DFT results

Calculations on an ordered monolayer of the phosphonic acid C11H25O3P (R-PO(OH)2 → RPO3H* + ½ H2, R = undecyl) on bare TiN(100) (4.48 molecules per nm², 2 per cell) with r²SCAN+rVV10 on rev-vdW-DF2 geometries (remark: this kind of calculation missed its lab check; such changes were mostly too negative) yield a work function shift ΔΦ on coating of 0.53 eV.
With PBE0-D4//rev-vdW-DF2, we obtain for solid Ta(C19H33N3)(NMe2)3 (C19H33N3 has SMILES C1CCC(N=C([N-]C2CCCCC2)[N-]C2CCCCC2)CC1) (molecular solid, P-1, 2 f.u. per primitive cell) (remark: the same calculation in rev-vdW-DF2 missed its lab check on differences between like compounds) an E_sub (no ZPE or thermal corrections) of 131.6 kJ mol⁻¹, an enthalpy of sublimation at 298 K, estimated as the static sublimation energy minus 2RT of 126.6 kJ mol⁻¹ and a D4 London dispersion contribution to the sublimation energy (no vibrations) of 164.7 kJ mol⁻¹.
Calculations on a Hf dopant on a Ga site in ZnInGaO4 (space group R3m, no. 160) (ordered structure, +1 charge state, defect concentration 1×10²⁰ cm⁻³, electron-phonon scattering neglected) with PBEsol (partly with r²SCAN force constants) + T-matrix and Boltzmann transport (remark: the same calculation in r2SCAN missed its lab check on dopants that give free carriers; the real, disordered material conducts heat much less well) yield an average phonon-defect relaxation rate 1/τ at 0.5 THz, mass mismatch only of 0.016 ns⁻¹, an average phonon-defect relaxation rate 1/τ at 1 THz, mass mismatch only of 0.27 ns⁻¹, an average phonon-defect relaxation rate 1/τ at 1.5 THz, mass mismatch only of 1.8 ns⁻¹, an average phonon-defect relaxation rate 1/τ at 2 THz, mass mismatch only of 7.3 ns⁻¹, an average phonon-defect relaxation rate 1/τ at 3 THz, mass mismatch only of 21 ns⁻¹ and an average phonon-defect relaxation rate 1/τ at 4 THz, mass mismatch only of 41 ns⁻¹.
Calculations on a surface Si atom (bonded to 3 Si and 4 Ti, and to Al of the adsorbate; 0.4 Å below the adsorbate-free surface's top heavy atom) beside intact adsorbed AlCl3 on bare C54-phase TiSi2(001) (coverage 0.64 × 10¹⁴ cm⁻²) with r²SCAN on r²SCAN+rVV10 geometries (remark: the thin slab distorts; the surface is metastable, as it has a lower form; at best metastable, as a reacted form is lower; a bond of the surface opens) yield a Bader effective charge of silicon in the ground state of -0.94 e and a Bader charge of Si with the core hole (hole charge included) of -1.73 e.